Calculated properties

1. Ir₂CuZn (P4mm), +1.5% uniaxial strain along [100], other dimensions held: DFT-LDA electronic DOS in a window of about ±0.2 eV centered on the Fermi energy 0.785 states/eV per atom, average band velocity magnitude at EF 3.505 10⁵ m/s, energy difference ΔE with respect to the unstrained lattice 3.770 meV atom⁻¹, uniaxial stress (+ tensile, − compressive) 6.051 GPa
2. Hf₃TiCN₃ (Pm3̄m): r2SCAN+SOC electronic DOS in a window of about ±0.2 eV centered on the Fermi energy 0.356 states/eV per atom
3. WC-type ZrSe (P6̄m2): HISS electronic DOS in a window of about ±0.2 eV centered on the Fermi energy 0.059 states/eV per atom
4. YScCSe (P6̄m2): GGA-PBEsol electronic DOS in a window of about ±0.2 eV centered on the Fermi energy 0.090 states/eV per atom, VRH shear modulus G 75.68 GPa, E_Hill 185.7 GPa, C11 203.1 GPa, C12 67.88 GPa, C13 62.03 GPa
5. Ta₂Ti₂CN₃ (P3m1): SCAN electronic DOS in a window of about ±0.2 eV centered on the Fermi energy 0.355 states/eV per atom, spin polarization around the Fermi energy 31.41 %, maximum atom-resolved spin moment 0.682 μB
6. rock-salt AlP (Fm3̄m): optB88-vdW electronic DOS in a window of about ±0.2 eV centered on the Fermi energy 0.352 states/eV per atom, average band velocity magnitude at EF 6.184 10⁵ m/s
7. BaPtZn (P6₃/mmc), -1% uniaxial strain along [11-20]: r2SCAN+D3(BJ) electronic DOS in a window of about ±0.2 eV centered on the Fermi energy 0.427 states/eV per atom, energy difference ΔE with respect to the unstrained lattice 0.378 meV atom⁻¹, uniaxial stress (+ tensile, − compressive) -0.454 GPa
8. In₅N₄ (R3̄m), on the lattice of Sc5N4: r²SCAN electronic DOS in a window of about ±0.2 eV centered on the Fermi energy 0.062 states/eV per atom